{"compound": "Ge at the Σ9 (114)[1-10] symmetric tilt grain boundary in bcc Mo", "system": "most stable site, one solute atom per 0.84 nm²", "method": "r2SCAN meta-GGA", "solute-to-nearest-Mo distance for the Ge solute [Å]": 2.57, "QTAIM charge of the Ge solute [e]": -0.79, "volume of the Voronoi polyhedron around the Ge solute [Å^3]": 14.8}